crystal; symmetry; system; method; remark; hole effective mass (harmonic mean over directions) [m₀]
Zn2SSe; Cm; +1% uniaxial strain along [100], other dimensions held; MS2; -; 0.409
CaIn2SnO6; R-3; -; r2SCAN+rVV10; doubtful; 1.779
Li4Ba2SrCaP4; C2/m; +1.5% axial strain in the [100] direction; r2SCAN; -; 0.339
InGa4AlAs6; Pmm2; -; vdW-DF; -; 0.106
Li4Sr4Bi3Sb; I4mm; +1.5% axial strain in the [100] direction; GLLB-SC; -; 0.247
AgHS; Pmc2_1; -; TASK; -; 0.666
Cu3AuS2; R32; -; LDA; -; 1.112
SnGe3O8; C2/m; +1% axial strain in the [100] direction; GLLB-SC; -; 1.479